At the DFT-r2SCAN level, Ti substituting for Ni at the Σ9 (221)[1-10] symmetric tilt grain boundary in CsCl-type NiAl (X_Ni substitutional at the GB, distance to GB plane 2.7 Å, one X atom per 0.74 nm²) (remark: not checked against measurements) shows an impurity segregation energy with respect to a substitutional lattice site in bulk NiAl (negative if bound) of -0.31 eV.